DFT results

## ZrAlB4 (Pmmm, #47), (001)-plane biaxial strain: +1%
PET-MAD-S 1.6 (machine-learned potential) results
volume: 9.8 Å^3/atom

## ZrSnS4, isolated sheet
DFT-PBE results
remark: doubtful: the gap is so narrow that the bands may be inverted
conduction-band effective mass: 0.38 mₑ